With HSE, we obtain for a neutral O interstitial in Sr2GdRuO6 in P21/c (40-atom cell, from the pure elements) (remark: not the ground state; doubtful: it includes the strain energy of another functional's geometry) a defect formation energy of 1.38 eV.
Calculations on the neutral point defect H(i) in La8GeSe7 in I4/mmm, No. 139 (32-atom supercell, referenced to the pure elements) with r2SCAN+SOC (remark: doubtful: it includes the strain energy of another functional's geometry) yield a defect formation energy of -0.09 eV.
Calculations on the neutral point defect Ag(i) in AgAlO2 in I-42d, No. 122 (32-atom supercell, referenced to the pure elements) with r2SCAN+D3(BJ)-ATM yield a defect formation energy of 3.47 eV.
With r2SCAN+D3(BJ)-ATM, we obtain for the neutral point defect Vac(Se) (site 4 of 4) in SnPt2S2Se4 in P3m1, No. 156 (36-atom supercell, referenced to the pure elements) (remark: doubtful: it includes the strain energy of another functional's geometry) a defect formation energy of 2.05 eV.
Calculations on a neutral Zr-on-Y antisite in Y2ZrZn3 in P-3m1 (36-atom cell, from the pure elements) with GGA-PBEsol yield a defect formation energy of 0.14 eV.
Calculations on the neutral point defect Ge(Ti) (14-fold site) in Ti6IrGe2 in P-62m, No. 189 (27-atom supercell, referenced to the pure elements) with GGA-PBEsol yield a defect formation energy of 0.32 eV.
With r²SCAN, we obtain for a neutral Mg vacancy in CaMgCu in P31m (27-atom cell, from the pure elements) a defect formation energy of 1.07 eV.
Calculations on the neutral point defect Vac(Sc) in ScHfPt4In2 in P-6m2, No. 187 (32-atom supercell, referenced to the pure elements) with GAM (remark: doubtful: it includes the strain energy of another functional's geometry) yield a defect formation energy of 3.05 eV.
Calculations on a neutral Cd vacancy in CdHg3S2Te2 in R3m (32-atom cell, from the pure elements) with r2SCAN+D3(BJ)+SOC (remark: doubtful: it includes the strain energy of another functional's geometry) yield a defect formation energy of 2.01 eV.
With r²SCAN, we obtain for a neutral C vacancy in Mn4AlSnC2 in P-6m2 (32-atom cell, from the pure elements) (remark: not the ground state) a defect formation energy of 0.50 eV.
Calculations on a neutral Ag-on-Sn antisite in Ag5In2Sn in Pmmm (32-atom cell, from the pure elements) with r2SCAN+SOC (remark: doubtful: it includes the strain energy of another functional's geometry) yield a defect formation energy of -0.40 eV.
Calculations on the neutral point defect Ag(Au) (next to 6 Ag, 4 Au and 2 Ga) in Au5Ag6Ga in C2/m, No. 12 (36-atom supercell, referenced to the pure elements) with r²SCAN yield a defect formation energy of 0.03 eV.
With HSE, we obtain for a neutral Hf interstitial in Ba3Hf2VO9 in P-3m1 (30-atom cell, from the pure elements) (remark: doubtful: it includes the strain energy of another functional's geometry) a defect formation energy of 4.53 eV.
Calculations on a neutral Al-on-Fe antisite in FePd6Al in P4/mmm (32-atom cell, from the pure elements) with r2SCAN+rVV10 (remark: doubtful: it includes the strain energy of another functional's geometry) yield a defect formation energy of -1.83 eV.
With PET-OMat-S (machine-learned potential), we obtain for a neutral Se-on-Pb antisite (site 5 of 7) in Pb7SnSe3Te5 in P1 (32-atom cell, from the pure elements) a defect formation energy of 1.73 eV.
Calculations on the neutral point defect As(Zn) in LaAuZnAs2 in P3m1, No. 156 (45-atom supercell, referenced to the pure elements) with r2SCAN+SOC (remark: doubtful: it includes the strain energy of another functional's geometry) yield a defect formation energy of 1.80 eV.
Calculations on a neutral Ge vacancy (site 1 of 2) in Ge2Si5C5Sn2 in R3m (42-atom cell, from the pure elements) with HSE (remark: doubtful: it includes the strain energy of another functional's geometry) yield a defect formation energy of -0.10 eV.
With r²SCAN, we obtain for the neutral point defect Vac(Ga) in BaMgZn2Ga2 in P-3m1, No. 164 (24-atom supercell, referenced to the pure elements) (remark: doubtful) a defect formation energy of 1.15 eV.
Calculations on the neutral point defect Vac(Bi) in Bi2Pd in Pa-3, No. 205 (Bi-rich environment, 24 atoms per supercell) with GGA-PBEsol yield a defect formation energy of 1.73 eV.
With r2SCAN+D3(BJ), we obtain for the neutral point defect Vac(Ga) (next to 1 In and 3 Se) in ordered In0.5Ga0.5Se0.5Te0.5 in R3m, No. 160 (32-atom supercell, referenced to the pure elements) a defect formation energy of 2.31 eV.
Calculations on a neutral native vanadium interstitial in ordered VW0.5Mo0.5S4 in P3m1, No. 156 (36-atom supercell, referenced to the pure elements) with rVV10 yield a defect formation energy of -0.57 eV.
With r²SCAN, we obtain for the neutral point defect Pt(Si) (next to 3 Ir, 1 Pt and 5 Zr) in Zr2IrPtSi2 in Pmn21, No. 31 (24-atom supercell, referenced to the pure elements) a defect formation energy of 1.58 eV.
With GGA-PBEsol, we obtain for the neutral point defect Vac(Mg) (site 5 of 5) in Mg12InSn3 in P4/mmm, No. 123 (32-atom supercell, referenced to the pure elements) (remark: doubtful) a defect formation energy of 0.68 eV.
With r2SCAN+SOC, we obtain for the neutral point defect H(i) in ordered W0.25Mo0.75 in Pm-3n, No. 223 (W-rich environment, 32 atoms per supercell) (remark: doubtful: it includes the strain energy of another functional's geometry) a defect formation energy of 0.28 eV.